{"compound": "HgZnS2", "space_group": "R3m", "system": "(11-20) surface, 7.9 Å film", "method": "r2SCAN", "surface energy [J/m²]": 0.29}
{"compound": "Zn6Ni5Ir", "space_group": "Cmmm", "system": "(010) surface, 18.3 Å thick", "method": "PET-OMat-S (machine-learned potential)", "surface energy [J/m²]": 1.54}
{"compound": "Au3Sc", "space_group": "Pmmn", "system": "(001) surface, 14.9 Å thick", "method": "PBEsol", "surface energy [J/m²]": 1.25}
{"compound": "Mn6V5Ge", "space_group": "Cmmm", "system": "(010) surface, 18.1 Å thick", "method": "r2SCAN", "remark": "doubtful", "surface energy [J/m²]": 2.32}
{"compound": "AgNiSc2", "space_group": "P4/mmm", "system": "(110) surface, 9.0 Å thick", "method": "BEEF-vdW", "remark": "doubtful: it includes the strain energy of another functional's geometry", "surface energy [J/m²]": 1.18}
{"compound": "SnCs2Br4I2", "space_group": "I4/mmm", "system": "(100) surface, 7.9 Å thick", "method": "GAM", "remark": "doubtful: it includes the strain energy of another functional's geometry", "surface energy [J/m²]": 0.09}
{"compound": "BiTl5Se4", "space_group": "C2/m", "system": "(110) surface, 8.3 Å thick", "method": "r2SCAN", "surface energy [J/m²]": 0.25}
{"compound": "AlZn2Cu", "space_group": "Pmmn", "system": "(100) surface, 8.6 Å thick", "method": "HSE06", "remark": "doubtful: it includes the strain energy of another functional's geometry", "surface energy [J/m²]": 0.61}
{"compound": "Al3CuRh2", "space_group": "P4/mmm", "system": "(101) surface, 11.2 Å thick", "method": "HISS", "remark": "doubtful: it includes the strain energy of another functional's geometry", "surface energy [J/m²]": 2.47}
{"compound": "AlGa2Fe6", "space_group": "C2/m", "system": "(100) surface, 3.9 Å thick", "method": "PBEsol", "remark": "doubtful: the cells may differ in a second way, such as a distortion that only some of them made, so their differences needn't come from the stated change", "surface energy [J/m²]": 2.13}
{"compound": "Sn2PdCo", "space_group": "P-3m1", "system": "(10-10) surface, 3.4 Å thick", "method": "BLYP", "remark": "doubtful: it includes the strain energy of another functional's geometry", "surface energy [J/m²]": 0.71}
{"compound": "Cd2Pb4S3Se3", "space_group": "C2/m", "system": "(010) surface, 18.5 Å thick", "method": "LDA", "remark": "doubtful: it includes the strain energy of another functional's geometry", "surface energy [J/m²]": 0.50}